First-principles data

Task: estimate the HSE06 at r2SCAN's lattice result for the B_{Al}-Si_{Al} associate in aluminum nitride (AlN) (C1 geometry, q = -1).
Answer: length of the shortest Si–N bond at the defect center 1.685 Å and mean B–N distance (defect B to 3 N neighbours) 1.662 Å